1. alpha-LiUO2(PO4) (space group P-1): DFT (r2SCAN) K0 49 GPa